Calculated properties

Crystal, Symmetry, experiment, Functional, E_g^dir (evGW₀) [eV]
LiGaSe2, Pna21, "band gap = 3.34 eV (single crystal, 298 K)", evGW0 from r2SCAN, 4.02
SO3, "P21/c, No. 14", -, evGW0 from r2SCAN, 10.05